First-principles data

Crystal & Symmetry & Theory & Volume [Å³/atom] \\
\hline
trigonal Mg₃Si₂GeN₃P₃ & P31m & optB88-vdW & 16.6 \\